Computed values

MgY2O4 (#139) by r²SCAN → me* 0.52 m_e